1. amorphous mixed oxide of indium, gallium and zinc in the atomic proportions 1:2:1, Ga atom (bonded to 4 O; 3.96 Å from the defect) at an O vacancy (charge 0; the missing O was bonded to 1 In, 1 Ga and 1 Zn; nearest metals Ga at 1.6 Å, Zn at 1.8 Å, In at 2.0 Å, Zn at 3.4 Å and Ga at 3.5 Å): LAK on r2SCAN geometries (remark: such values missed their lab check; a learned potential made the glass) quadrupole coupling C_Q of ⁷¹Ga -11.1 MHz
2. amorphous mixed oxide of indium, gallium and zinc in the atomic proportions 3:1:2, Ga atom (bonded to 5 O; to 4 O without the defect; 3.27 Å from the defect) at an O vacancy (charge +2; the missing O was bonded to 2 In, 1 Ga and 1 Zn; nearest metals In at 2.1 Å, In at 2.3 Å, Ga at 2.4 Å, Zn at 2.9 Å and Ga at 3.3 Å): LAK on r2SCAN geometries (remark: such values missed their lab check; a learned potential made the glass; includes a lasting rearrangement of the glass; the sign means little, as η is near 1) quadrupole coupling C_Q of ⁷¹Ga -23.5 MHz
3. a-InGaZnO₄, Ga atom (bonded to 4 O; 3.89 Å from the defect) at interstitial H (charge -1; as H on metal; nearest metals Zn at 1.7 Å, In at 2.1 Å, Zn at 2.9 Å, Ga at 3.0 Å and In at 3.2 Å): HSE06 on r2SCAN geometries (remark: such values missed their lab check; a learned potential made the glass; usually not the lowest form at this charge; includes a lasting rearrangement of the glass) quadrupole coupling C_Q of ⁷¹Ga 9.6 MHz
4. amorphous In-Ga oxide (In:Ga = 1:1), Ga atom (bonded to 4 O; 2.86 Å from the defect) at an O vacancy holding one H (charge -1; as H on metal; the missing O was bonded to 2 In and 1 Ga; nearest metals Ga at 1.7 Å, In at 2.3 Å, In at 2.4 Å, Ga at 3.1 Å and In at 3.2 Å): LAK on r2SCAN geometries (remark: such values missed their lab check; a learned potential made the glass; metals trap two of the electrons, and in HSE06 such forms are almost never as stable as charge +1) quadrupole coupling C_Q of ⁷¹Ga 20.6 MHz
5. amorphous mixed oxide of indium, gallium and zinc in the atomic proportions 4:2:3, Ga atom (bonded to 4 O; 3.68 Å from the defect) at an O vacancy (charge +2; the missing O was bonded to 2 In and 1 Ga; nearest metals In at 2.3 Å, In at 2.3 Å, Ga at 2.4 Å, Zn at 2.6 Å and Zn at 3.4 Å): LAK on r2SCAN geometries (remark: such values missed their lab check; a learned potential made the glass) quadrupole coupling C_Q of ⁷¹Ga 13.2 MHz
6. amorphous mixed oxide of indium, gallium and zinc in the atomic proportions 1:3:2, Ga atom (bonded to 4 O at 1.79 to 1.90 Å), pristine structure from quench run 7: HSE06 on r2SCAN geometries (remark: such values missed their lab check; a learned potential made the glass) quadrupole coupling C_Q of ⁷¹Ga -20.4 MHz
7. amorphous mixed oxide of indium, gallium and zinc in the atomic proportions 4:1:1, Ga atom (bonded to 4 O at 1.82 to 1.93 Å), pristine structure from quench run 3: HSE06 on r2SCAN geometries (remark: such values missed their lab check; a learned potential made the glass) quadrupole coupling C_Q of ⁷¹Ga 21.4 MHz
8. amorphous In-Ga-Zn oxide (In:Ga:Zn = 2:3:1), Ga atom (bonded to 5 O; 3.39 Å from the defect) at an O vacancy holding one H (charge -1; as H on metal; the missing O was bonded to 1 In, 2 Ga and 1 Zn; nearest metals Zn at 1.5 Å, Ga at 1.8 Å, Ga at 2.1 Å, Zn at 2.6 Å and In at 3.6 Å): r²SCAN (remark: such values missed their lab check; a learned potential made the glass; metals trap two of the electrons, and in HSE06 such forms are almost never as stable as charge +1) quadrupole coupling C_Q of ⁷¹Ga -28.7 MHz, field-gradient asymmetry η 0.72
9. amorphous Ga2O3, Ga atom (bonded to 4 O; 3.47 Å from the defect) at an O vacancy (charge 0; the missing O was bonded to 3 Ga; nearest metals Ga at 1.1 Å, Ga at 1.7 Å, Ga at 2.6 Å, Ga at 3.1 Å and Ga at 3.5 Å): HSE06 on r2SCAN geometries (remark: such values missed their lab check; a learned potential made the glass) quadrupole coupling C_Q of ⁷¹Ga 24.0 MHz
10. amorphous ternary oxide containing indium and gallium in a mole ratio of 2 to 1, Ga atom (with a share of the trapped electrons; neighbours O at 1.90, 1.91 and 1.99 Å; nearest metal In at 2.60 Å; 4.14 Å from the defect) at interstitial H (charge -1; as a hydroxyl; nearest metals In at 2.4 Å, In at 2.5 Å, In at 2.6 Å, Ga at 2.8 Å and In at 3.1 Å): LAK on r2SCAN geometries (remark: such values missed their lab check; a learned potential made the glass; the structure isn't a minimum in HSE06; it may ionize in a larger cell; metals trap two of the electrons, and in HSE06 such forms are almost never as stable as charge +1) quadrupole coupling C_Q of ⁷¹Ga 22.3 MHz, field-gradient asymmetry η 0.77
11. amorphous In-Ga-Zn oxide (In:Ga:Zn = 2:1:3), Ga atom (bonded to 4 O; 3.54 Å from the defect) at an O vacancy holding one H (charge +1; as H on metal; the missing O was bonded to 2 In, 1 Ga and 1 Zn; nearest metals In at 2.1 Å, In at 2.3 Å, Ga at 2.3 Å, Zn at 3.0 Å and Zn at 3.4 Å): HSE06 on r2SCAN geometries (remark: such values missed their lab check; a learned potential made the glass; the sign means little, as η is near 1) quadrupole coupling C_Q of ⁷¹Ga 14.3 MHz
12. amorphous In-Ga-Zn oxide (In:Ga:Zn = 2:2:1), Ga atom (bonded to 4 O at 1.84 to 1.88 Å), defect-free, quenched sample 2: r²SCAN (remark: such values missed their lab check; a learned potential made the glass) quadrupole coupling C_Q of ⁷¹Ga 8.9 MHz, field-gradient asymmetry η 0.46